First-principles data

the transition state of the gas-phase silylation Pt(CH3)3Cp + SiH4 → Pt(SiH3)(CH3)2Cp + CH4 (elementary reaction 1 of 2 in the spin-singlet route) was studied in ωB97X-D3(BJ), where its absolute frequency of the imaginary mode equals 45 cm-1, its Pt···H separation in the additional bonding contact between the reactants equals 1.62 Å, its Pt-H Mayer bond order (extra bond between the reactants) equals 0.47, its C···Si separation in the additional bonding contact between the reactants equals 2.72 Å, its C-Si Mayer bond order (extra bond between the reactants) equals 0.17 and its total Hirshfeld charge of the reactant 1 fragment equals 0.00 e. Within r²SCAN, interstitial Si near the interface of HfO2/SiO2 on Si(001) (2.6 Å into the amorphous SiO2 from interface 1, the upper (001) face of Si against SiO2, bonded to 2 O at charge +2, bonded to 1 O + 2 Si at charge -2) (remark: one site in one model; shallow levels aren't counted; includes a wider rearrangement of the stack; the defect moves or rebonds away from this site) is found to have an equilibrium charge state for any Fermi level position in the Si gap of 0.00 e. Within r2SCAN+rVV10, a surface Hf atom (bonded to 6 O, and to O of the adsorbate; 1.8 Å below the adsorbate-free surface's top heavy atom; one of 3 alike) beside intact adsorbed Ti(OMe)4 on hydroxylated monoclinic HfO2(-111), with 2.3 terminal OH and 2.3 bridging OH per nm² (coverage 0.76 per nm²) (remark: a bond of the surface opens) is found to have a shortest Hf–O bond of 2.04 Å, a longest Hf–O bond length of 2.29 Å and a d(Hf–O_ads) of 2.27 Å. Within r2SCAN+rVV10, a freestanding Hf₀.₅Zr₀.₅O₂ membrane with (100) faces and 8 cation layers, derived from the tetragonal P42/nmc polymorph (Miller indices referred to a 3.6 × 3.6 × 5.2 Å cell, alternating Hf and Zr planes, 1 HCl adsorbed per 37 Å² cell on each surface) (remark: not checked against measurements; sensitive to the arrangement of H) is found to have an abs. face-to-face vacuum-level offset of 0.00 eV. SiO₂/Si(110) interface with a nearby oxygen vacancy (site in the amorphous SiO₂ film, 2.4 Å off interface 1, CN = 2 (Si)) was studied in HSE06 (remark: one site in one model; this method missed its lab check), where its isotropic Si-29 hyperfine coupling constant of the atom with the largest spin density, charge state +1 equals -1106.6 MHz. Within HISS, vanadium (V, which isn't a vacancy) on Ti's site in rutile TiO2 (P42/mnm) (net spin 0 μB at charge +1 and 1 μB at charge 0) (remark: depends on the cell's size; this method missed its lab check) is found to have a trap level Et − Ev (0/+) of 1.64 eV and a trap depth Ec − Et (0/+) of 2.51 eV. Within RPBE on r2SCAN geometries, one impact of a neutral 75 eV Ar atom on adsorbate-free W(110) (impact along the surface normal, aimed at 0.1 Å from the centre of the broadest gap between the top-lying atoms, b = 1.57 Å and b = 1.73 Å relative to two top W atoms, slab at 0 K, at the peak of the force on the projectile) (remark: not checked against measurements; one trajectory, not a mean) is found to have a potential energy relative to the slab at rest and the projectile at infinity of 52.77 eV. Within ωB97M-V/SMD//B3LYP-D4, the first intermediate of Si-N bond cleavage by HF₂⁻ in the silicon nitride cluster model Si(OH)₃-NHSiH₃ in aqueous solution (1 further explicit water, etchant at 1 mol/L, associative path; at this point: adduct) is found to have a Si-N Wiberg bond order (bond to the leaving group) of 0.74, an IAO charge on the central Si atom of 1.87 e, a partial charge on the leaving nitrogen from intrinsic atomic orbital analysis of -1.19 e and a bond order (Wiberg) of the new Si–F linkage of 0.45. The reaction Si-O + HBr → Si-Br + H-O of one molecule with one Si-O bond in bond-switching model of amorphous SiO₂ at normal density (attack at the Si of one SiO4 unit, 1.6 Å bond taken as typical, leaving O shared by 2 Si with a bridging angle of 155°) was studied in PBE0-D3(BJ) on r2SCAN+rVV10 geometries (remark: the glass is a bond-switching model; the attacked bond doesn't fully break), where its calculated zone-centre energy gap of the cell at the reaction's saddle point equals 6.00 eV and its calculated Γ-point electronic gap of the cell in the reaction's final state equals 6.49 eV. The Al-O pair (Al_{Ga}–Oᵢ) in ZnGaInO₄ (P2/m, no. 10) (cation-ordered structure, total magnetic moment 0 μB for q = +2 and 1 μB for q = +1) was studied in DD-r2SCAN (remark: one vibration describes it poorly; the carrier changes its orbital on the way; such barriers missed their lab check, and real ones can be far lower), where its classical electron trapping barrier from configuration-coordinate potential energy curves, defect charge +2 before capture equals 0.26 eV and its hole capture barrier Eb (classical, CCD, initial charge state q = +1) equals 1.05 eV. A free-standing 1.48 nm thick (110) film of OsAl (Pm-3m) (7 atomic layers) was studied in PBEsol + non-self-consistent spin-orbit coupling on rescaled r2SCAN geometries, where its DOS at EF equals 0.796 states/(eV atom). Within r2SCAN+rVV10, a polar Pca2_1 Hf₀.₅Zr₀.₅O₂(111) slab between the (0001) faces of two ruthenium electrodes shorted together (6 cation planes thick, ordered alloy, hcp Ru strained to fit the film, abrupt single-domain model, polarization counted from cubic fluorite, with Zn in place of all the outermost cations and 1 O removed for each outermost cation at its top interface, polarized toward the top interface) (remark: not checked against measurements) is found to have a zero-field Pz of the mid-film structure (cubic fluorite reference) of 40.8 μC cm⁻², an electric flux density D at mid-thickness of the film of 43.2 μC cm⁻², a strain normal to the interface at the film's mid-thickness, taking bulk with the same in-plane lattice as zero of 0.0 % and a mean bulk cation–anion polar displacement along the out-of-plane direction of 0.17 Å.